First-principles data

(100) Na2LiPSe4 surface (I-4), thickness t = 7.1 Å | r²SCAN | E_surf: 0.22 J m-2
(001) LaO3 surface (Cmcm), thickness t = 8.3 Å | rMS-RPBEl (remark: doubtful: it includes the strain energy of another functional's geometry) | E_surf: 0.32 J m-2
CrCo3 (Pm-3m), (111) surface, 6.0 Å film | r²SCAN (remark: doubtful: it includes the strain energy of another functional's geometry) | E_surf: 2.25 J m-2
(100) Au3In4Sn2 surface (I-4m2), thickness t = 4.6 Å | r²SCAN | E_surf: 0.61 J m-2
(100) GaAl4N2P3 surface (I-4m2), thickness t = 5.4 Å | HISS (remark: doubtful: it includes the strain energy of another functional's geometry) | E_surf: 1.16 J m-2
(001) RhPt2Bi4 surface (C2/m), thickness t = 6.1 Å | vdW-DF2 (remark: doubtful: it includes the strain energy of another functional's geometry) | E_surf: 0.69 J m-2
(100) InSeO3F surface (P2_1/m), thickness t = 8.4 Å | HSE | E_surf: 0.41 J m-2
(100) YSc4N5 surface (I4/m), thickness t = 10.8 Å | PET-MAD-S 1.6+D3(BJ) (machine-learned potential) | E_surf: 2.11 J m-2
(100) YIrPtSi2 surface (P4/nmm), thickness t = 6.1 Å | optB88-vdW (remark: doubtful: it includes the strain energy of another functional's geometry) | E_surf: 1.88 J m-2
(0001) trigonal Na3InCl6 surface, thickness t = 12.4 Å | HSE12s (remark: doubtful: it includes the strain energy of another functional's geometry) | E_surf: 0.09 J m-2
(110) Mg4Ag5Bi surface (P4/mmm), thickness t = 9.5 Å | r²SCAN | E_surf: 0.73 J m-2
Zr6MoAg (C2/m), (100) surface, 11.6 Å film | BEEF-vdW (remark: doubtful: it includes the strain energy of another functional's geometry) | E_surf: 1.62 J m-2
(010) ordered Hg0.5Zn0.5S0.25Te0.75 surface (Cm), thickness t = 8.7 Å | HSE | E_surf: 0.14 J m-2
(001) BiAsS3 surface (Pnma), thickness t = 13.0 Å | r2SCAN+rVV10 | E_surf: 0.30 J m-2
VPd3 (Pm-3m), (111) surface, 4.4 Å film | GGA-PBEsol | E_surf: 1.78 J m-2
AuCu2SiS4 (I-42m), (100) surface, 5.4 Å film | MACE-MPA-0 (machine-learned potential) | E_surf: 0.36 J m-2
(100) α-Na2UO4 surface, thickness t = 11.4 Å | r²SCAN | E_surf: 0.58 J m-2
(100) Ti3SnC surface (P4/mbm), thickness t = 11.8 Å | DFT-LDA (remark: doubtful: it includes the strain energy of another functional's geometry) | E_surf: 2.33 J m-2
(100) SrAg4Ge2 surface (Cmmm), thickness t = 8.8 Å | HSE (remark: doubtful: it includes the strain energy of another functional's geometry) | E_surf: 0.91 J m-2
V2Mo5 (C2/m), (001) surface, 20.4 Å film | HSE (remark: doubtful: it includes the strain energy of another functional's geometry) | E_surf: 3.57 J m-2
(101) AgZn4 surface (I4/mmm), thickness t = 8.2 Å | HSE (remark: doubtful: it includes the strain energy of another functional's geometry) | E_surf: 0.68 J m-2
Nb2S (C2/m), (100) surface, 6.8 Å film | r²SCAN | E_surf: 1.10 J m-2
(11-20) VTlF2 surface (R-3m), thickness t = 8.2 Å | r²SCAN | E_surf: 0.66 J m-2
InAl4P4As (R3m), (11-20) surface, 7.9 Å film | HSE | E_surf: 0.84 J m-2